DFT results

formula & system & functional & remark & shortest adsorbate-to-substrate B–Ir bond distance [Å] & shortest adsorbate-to-substrate H–Ir bond distance [Å] & longest B–H bond in the adsorbed species [Å] \\
\hline
BH2(ad) on an Ir(211) slab preloaded with 1.6 acac ligands per nm² & 1.82 nm² cell, acac: acetylacetonate & rev-vdW-DF2 & the layer rearranges into a lower form than its reference; an adsorbed state may be short-lived; the search may have missed a lower arrangement of the layer & 2.05 & 1.79 & 1.37 \\